cubic perovskite BaMoO3 (#221)
functional: PBEsol+DMFT
largest screened d-shell local moment in the paramagnetic phase: 0.477 μ_B
largest instantaneous d-shell moment m_inst: 1.791 μ_B

Ru-Cu-Al compound Ru5CuAl6 (#71), neutral interstitial O atom, supercell of 24 atoms
functional: PBEsol+DMFT
largest screened d-shell local moment in the paramagnetic phase: 0.134 μ_B
largest instantaneous d-shell moment m_inst: 1.429 μ_B

Pt4Ni3Ga (C2/m), neutral Ga vacancy, 32-atom cell
functional: PBEsol+DMFT
largest screened d-shell local moment in the paramagnetic phase: 0.388 μ_B
largest instantaneous d-shell moment m_inst: 1.067 μ_B

TaIrCoAl (R3m)
functional: PBEsol+DMFT
largest screened d-shell local moment in the paramagnetic phase: 1.601 μ_B
largest instantaneous d-shell moment m_inst: 1.886 μ_B